Computed values

dried amorphous SiO2, with strained, exposed Si and 1.4 free OH per nm², reaction MoOCl4 → MoOCl2* + Cl* + Cl* (in which further bonds part too, opening one of the surface's Si-O bonds), 1.45 nm² cell by ωB97M-V//r²SCAN+rVV10 (remark: r2SCAN+rVV10 missed its lab check on barriers; a lower path may exist; one patch of a glass that a learned potential made; the slab has a lower form) → activation barrier (from the adsorbed state) 0.04 eV, transition-state energy (relative to the separated reactants) -0.84 eV
incoming Cl atom adsorbed on Ru(0001) with 7.9 Cl per nm² already on the surface, slab cell with a surface area of 1.02 nm² by optB88-vdW//rev-vdW-DF2 (remark: the same calculation in rev-vdW-DF2 missed its lab check on clean surfaces) → adsorption energy (negative if bound) -2.60 eV, change in adsorption energy from the clean surface (positive if weaker) 1.33 eV
aqueous Si(OH)3-OSi(OSiH3)3 + F⁻ reaction (Si–O cleavage, SiO2 cluster model), 3 additional explicit H₂O, etchant at 1 mol L⁻¹, associative reaction path by ωB97M-V/C-PCM//B3LYP-D4 (remark: this method missed its lab check) → Gibbs energy barrier at 25 °C (largest rise from the reactants or any minimum reached first) 40.4 kJ/mol, log10 of the Eyring rate per bond in s⁻¹ (25 °C, 1 mol/L of etchant) 5.7
aluminum antimonide, interstitial Ta atom (Ta_i), each chemical potential set to the energy per atom of the pure element by rev-vdW-DF2 with HSE06 band edges (remark: a lower state may be missing; not checked against measurements) → formation energy with Fermi level in mid gap 3.51 eV, most stable charge with Fermi level in mid gap 1 e